Calculated properties

| compound | symmetry | system | functional | density of states within about 0.2 eV of the Fermi level [states/eV per atom] | spin polarisation near the Fermi level [%] | largest spin moment on one atom [μB] |
|---|---|---|---|---|---|---|
| Fe5Al3 | Im-3m | -1% biaxial strain in the (001) plane | DFT-r2SCAN | 0.699 | -48.78 | 2.806 |